Simulation summary

Crystal & Space group & Method & Result \\
\hline
Nb$_{2}$IrGa & Pmmm & r2SCAN & plasma energy 5.79 eV; Fermi-surface rms average of v$_{F}$ 6.23 ×10⁵ m/s; product of electrical resistivity ρ and carrier mean free path λ 9.84 ×10⁻¹⁶ Ω m²; lowest Drude plasma frequency 5.25 eV; largest intraband plasma frequency 6.18 eV; ρλ product along the best axis 8.67 ×10⁻¹⁶ Ω m² \\
C$_{16}$H$_{24}$MnN$_{6}$O$_{10}$S$_{4}$ & P-1 & HSE06 & calculated bandgap energy 3.5 eV \\
K$_{2}$Li$_{2}$PdO$_{4}$ & C2/m & r2SCAN & m$_{h}$* (3° from a) 3.0 m0; b-axis hole effective mass 6.1 m0; hole mass 3° off the ab-plane normal 10 m0 \\
MgZnGa & C2/m & r2SCAN & compression modulus 65 GPa \\
KTiCl$_{4}$ & C2/c & r²SCAN+U+rVV10 & average net Bader charge per K atom 0.88 e; average net Bader charge per Ti atom 1.93 e; average net Bader charge per Cl atom -0.70 e \\
Rb$_{4}$K$_{2}$Fe$_{2}$O$_{5}$ & C2/m & r²SCAN+U & O 2p electron count per atom (filled states) 5.3; centroid of the occupied O 2p PDOS (E$_{VBM}$ = 0) -1.89 eV \\
Y$_{2}$AgIn$_{2}$ & Amm2 & r2SCAN & Im ε$_{inter}$ at ħω = 0.5 eV 55; Im ε$_{inter}$ at ħω = 0.75 eV 31; Im ε$_{inter}$ at ħω = 1 eV 24; Im ε$_{inter}$ at ħω = 1.25 eV 20; Im ε$_{inter}$ at ħω = 1.5 eV 16; Im ε$_{inter}$ at ħω = 2 eV 15 \\
Ba$_{2}$SrSnN & P4/mmm & r²SCAN+rVV10 & Sr–N nearest-neighbor distance 2.64 Å; Ba–N nearest-neighbor distance 2.74 Å; Ba–Sn nearest-neighbor distance 3.80 Å \\
Ba$_{2}$HgF$_{6}$ & Immm & r2SCAN & electron effective mass along a 0.69 m0; electron m* (∥ b) 0.88 m0; effective electron mass in the c direction 1.0 m0 \\
CrNi$_{3}$Pt & C2/m & r²SCAN with spin–orbit coupling & magnetic anisotropy energy density 2.43 MJ/m³; MAE 0.23 meV per magnetic atom; magnetocrystalline anisotropy field μ₀H_A 15 T; magnetic hardness parameter 4.27; theoretical (BH)_max 33 kJ/m³; spin magnetization μ₀M 0.41 T \\
InTe & P6$_{3}$/mmc & r²SCAN+rVV10 & centroid of the occupied Te 5p PDOS (E$_{VBM}$ = 0) -2.73 eV \\
LaSc2Zr & R3m & r2SCAN & formation enthalpy 0.1 eV per atom \\
Cu$_{2}$CoTi$_{3}$(PO$_{4}$)$_{6}$ & P1 & r²SCAN+U & largest sphere-integrated spin magnetic moment 2.61 μB \\
K$_{2}$Ba$_{2}$O$_{3}$ & C2/m & r²SCAN+rVV10 shifted to the HSE06 gap & calculated absorption onset relative to the band gap 0.45 eV; direct absorption onset at α = 10 μm⁻¹ 3.47 eV; 589 nm absorption coefficient due to k-conserving transitions 0.00 per μm; photovoltaic efficiency limit of a 0.5 μm film from direct optical transitions 6.9 % \\
PdGe$_{4}$ & P4/nbm & r²SCAN+rVV10 & volume 18 A^3/atom \\
Sr$_{6}$Zn$_{2}$In & Immm & r2SCAN & saturation magnetization 0.003 T; Fermi-level spin polarization 4 % \\
Sc$_{4}$Ir$_{3}$Pd & P4/mmm & r2SCAN & ⟨V$_{Bader}$⟩(Sc) 9.8 Å^3; ⟨V$_{Bader}$⟩(Ir) 24.8 Å^3; ⟨V$_{Bader}$⟩(Pd) 21.4 Å^3 \\
AgTi$_{4}$Se$_{8}$ & R-3m & r2SCAN & average net Bader charge per Ag atom 0.49 e; average net Bader charge per Ti atom 1.70 e; average net Bader charge per Se atom -0.91 e \\
CsPt$_{4}$O$_{8}$ & R-3m & r2SCAN & formation enthalpy -0.7 eV per atom \\
La6CoPtIn2 & P-1 & r2SCAN & average net Bader charge per La atom 1.19 e; average net Bader charge per Co atom -1.57 e; average net Bader charge per Pt atom -1.79 e; average net Bader charge per In atom -1.88 e \\
La$_{2}$Au$_{4}$GaAl$_{3}$ & P-4m2 & r2SCAN & L* value 79; a* -3; b* value 5; chroma (C*$_{ab}$) 6 \\
K$_{3}$Ce$_{2}$ScSe$_{6}$ & C2/m & r²SCAN+rVV10 shifted to the HSE06 gap & long-wavelength refractive index 2.10; ion-clamped dielectric constant 4.42; index of refraction n for 589 nm light 2.17; Δn (long-wavelength limit) 0.114; double refraction for 589 nm light 0.135; Abbe number 21 \\
CeMg2Si2 & P4/mmm & r2SCAN & ⟨V$_{Bader}$⟩(Ce) 22.7 Å^3; ⟨V$_{Bader}$⟩(Mg) 8.0 Å^3; ⟨V$_{Bader}$⟩(Si) 32.9 Å^3 \\
Gd$_{7}$RuI$_{12}$ & R-3 & r²SCAN+rVV10 & compression modulus 23 GPa \\